Simulation summary

Within HSE, interstitial Ta in alpha-Al2O3 (R-3c) (charge 0, spin 1/2, about C1 symmetry, nucleus: O with 3 Al at 1.83 to 1.93 Å and 1 Ta at 2.16 Å, 2.16 Å from the atom with the most spin) is found to have a smallest-magnitude principal value of the ¹⁷O hyperfine tensor of 2.34 MHz, a ¹⁷O principal hyperfine coupling constant (middle by magnitude) of 4.27 MHz, a principal component of A(¹⁷O) with the largest absolute value of -10.5 MHz and a core-polarisation term of the isotropic ¹⁷O HFCC of 2.50 MHz.

The scandium–niobium complex (Sc$_{Zr}$–Nb$_{Zr}$) in monoclinic zirconia (P2$_1$/c, #14) (charge +1, spin 1/2, about C1 symmetry, nucleus: O with 2 Zr at 2.05 Å and 1 Sc at 2.14 Å, 2.7 Å from the atom with the most spin) was studied in HSE (remark: a lower, rearranged state exists), where its smallest-magnitude principal value of the ¹⁷O hyperfine tensor equals 0.55 MHz, its ¹⁷O principal hyperfine coupling constant (middle by magnitude) equals 0.86 MHz, its principal component of A(¹⁷O) with the largest absolute value equals -22.2 MHz and its core-polarisation term of the isotropic ¹⁷O HFCC equals 6.36 MHz.

S on O's site next to Sc on Hf's site in monoclinic HfO2 (P21/c) (charge 0, spin 1/2, on the O site with 3 Hf at a mean 2.08 Å, about C1 symmetry, nucleus: O with 3 Hf at 2.07 to 2.13 Å, 2.62 Å from the atom with the most spin) was studied in HSE (remark: this charge is never the stable one), where its smallest-magnitude principal value of the ¹⁷O hyperfine tensor equals -1.23 MHz, its ¹⁷O principal hyperfine coupling constant (middle by magnitude) equals -1.42 MHz, its principal component of A(¹⁷O) with the largest absolute value equals -12.9 MHz and its core-polarisation term of the isotropic ¹⁷O HFCC equals 2.97 MHz.

An iron-for-lanthanum substitution (Fe$_{La}$) in A-lanthanum oxide (charge +2, spin 7/2, about Cs symmetry, nucleus: O with 5 La at 2.64 to 2.78 Å and 3 O at 2.66 to 3.02 Å, 3.28 Å from the atom with the most spin, mean of 2 alike) was studied in HSE, where its smallest-magnitude principal value of the ¹⁷O hyperfine tensor equals 10.6 MHz, its ¹⁷O principal hyperfine coupling constant (middle by magnitude) equals 10.8 MHz, its principal component of A(¹⁷O) with the largest absolute value equals -41.1 MHz and its core-polarisation term of the isotropic ¹⁷O HFCC equals 14.9 MHz.

Within HSE, an osmium-for-germanium substitution (Os$_{Ge}$) in rutile germanium dioxide (charge +1, spin 3/2, about D2h symmetry, nucleus: O with 2 Ge at 1.90 to 1.95 Å and 1 Os at 1.93 Å, 1.93 Å from the atom with the most spin, mean of 4 alike) (remark: the ground state is unsure) is found to have a smallest-magnitude principal value of the ¹⁷O hyperfine tensor of 0.02 MHz, a ¹⁷O principal hyperfine coupling constant (middle by magnitude) of 4.91 MHz, a principal component of A(¹⁷O) with the largest absolute value of -14.4 MHz and a core-polarisation term of the isotropic ¹⁷O HFCC of 5.34 MHz.

Within HSE, the tungsten–aluminum complex (W$_{Hf}$–Al$_{Zr}$) in ordered Hf$_{0.5}$Zr$_{0.5}$O$_2$ (Pc, #7) (polar orthorhombic phase, Hf and Zr in alternate (001) planes, charge -2, spin 3/2, about C1 symmetry, nucleus: O with 1 Al at 1.87 Å, 1 W at 2.09 Å and 1 Zr at 2.15 Å, 2.09 Å from the atom with the most spin) is found to have a smallest-magnitude principal value of the ¹⁷O hyperfine tensor of 1.78 MHz, a ¹⁷O principal hyperfine coupling constant (middle by magnitude) of -5.30 MHz, a principal component of A(¹⁷O) with the largest absolute value of -9.30 MHz and a core-polarisation term of the isotropic ¹⁷O HFCC of 2.40 MHz.

Within HSE, a vanadium-for-hafnium substitution in zircon-type hafnium silicate (charge -1, spin 1, about Cs symmetry, nucleus: O with 1 Si at 1.59 Å and 1 Hf at 2.00 Å, 2.7 Å from the atom with the most spin) is found to have a smallest-magnitude principal value of the ¹⁷O hyperfine tensor of -4.95 MHz, a ¹⁷O principal hyperfine coupling constant (middle by magnitude) of -5.03 MHz, a principal component of A(¹⁷O) with the largest absolute value of -10.4 MHz and a core-polarisation term of the isotropic ¹⁷O HFCC of 1.03 MHz.

Within HSE, the nitrogen–hafnium complex (N$_{O}$–Hf$_{Si}$) in alpha-quartz silica (charge +1, spin 1, about C1 symmetry, nucleus: O with 1 Si at 1.62 Å and 1 Hf at 1.91 Å, 2.73 Å from the atom with the most spin) is found to have a smallest-magnitude principal value of the ¹⁷O hyperfine tensor of -2.58 MHz, a ¹⁷O principal hyperfine coupling constant (middle by magnitude) of -3.02 MHz, a principal component of A(¹⁷O) with the largest absolute value of -12.9 MHz and a core-polarisation term of the isotropic ¹⁷O HFCC of 2.75 MHz.